Computed values

crystal	space group	system	method	remark	result	expt.
CuIrRuTa	Pmmm	-	PBEsol	-	energy of formation -0.3 eV per atom	-
CuF6GaK2	C2/m	-	r²SCAN+D4	without LO-TO splitting	top optical phonon 567 cm⁻¹	-
HfVF6	Fm-3m	-	LAK	doubtful: it includes the strain energy of another functional's geometry	energy of formation -3.9 eV per atom	-
CTaTi3	Pm-3m	-	MACE-MPA-0 (machine-learned potential)	-	lowest optical phonon at the zone centre (negative if imaginary) -52.55 cm⁻¹	-
IO6RhSr	P312	-	BLYP	-	mean electron mass 1.63 electron masses	-
MgSc2ZrO6	R3	-	r2SCAN	-	energy of formation -3.6 eV per atom	-
CaTi2Pt3	P4/mmm	-	SevenNet-0 (machine-learned potential)	doubtful: it relaxed to a cell whose proportions differ from the given one's by over 8%	lowest optical phonon at the zone centre (negative if imaginary) -35.66 cm⁻¹	-
SSc2Te	P6_3/mmc	-1.2% equibiaxial strain in (0001)	HSE06	-	density of states within about 0.2 eV of the Fermi level 0.219 states/eV per atom; energy relative to the unstrained cell 2.894 meV/atom; mean in-plane stress, positive in tension -1.866 GPa	-
V5Pt	Cmmm	-	HSE06	-	volume 13 Å³ per atom	-
La2O6PbSn	R-3	-	PBEsol	-	hole mass (harmonic mean over directions) 1.726 m_e; shear modulus (Hill average) 41.17 GPa; Young's modulus (Hill average) 107.7 GPa; elastic constant C11 199.9 GPa; elastic constant C12 104.9 GPa	-
BSe	R-3m	-	HSE06+D3(BJ)	-	volume 15 Å³ per atom	-
ClHKNaO	Pm	-	MACE-MPA-0 (machine-learned potential)	-	transverse speed of sound in a polycrystal 1.975 km/s; elastic Debye temperature 246.5 K	-
Al2As2BSb	Pm	-	PBEsol	-	energy of formation -0.1 eV per atom	-
AgGaPd	P-6m2	-	PBEsol	-	theoretical band gap 0.0 eV	-
Ag2H2OS	Pmn2_1	-	rev-vdW-DF2	-	hole mass (harmonic mean over directions) 0.742 m_e	-
MgO2Zn	P3m1	-	r²SCAN0	-	theoretical band gap 4.4 eV	Mg0.5Zn0.5O (alloy): band gap = 4.5 eV (film)